First-principles data

rVV10 run on monoclinic POF (space group P21, No. 4) finished: length of lattice vector a = 4.529 Å, cell length b = 4.402 Å, lattice parameter c = 4.935 Å, volumetric mass density = 2.345 g/cm^3, average nearest-neighbor distance ⟨dNN⟩ = 1.630 Å, β (conventional cell) = 108.2 °